DFT results

| crystal | space group | theory | mixing energy relative to TiPtGe and TiPdGe in the F-43m structure [meV atom⁻¹] |
|---|---|---|---|
| Ti2PdPtGe2 | P-4m2 | HSE06 hybrid DFT | 1.651 |